Simulation summary

* bare monoclinic HfO2(001), surface Hf atom (bonded to 5 O, and to N of the adsorbate; 0.8 Å below the adsorbate-free surface's top heavy atom) beside intact adsorbed aniline, coverage 0.95 per nm²: HSE06 ΔSCF on r²SCAN+rVV10 geometries (remark: its lab check passed, but had no case like this; the surface is metastable, as it has a lower form; less sure for a transition metal in a compound) Hf 4f7/2 core-level shift with respect to the substrate line -0.03 eV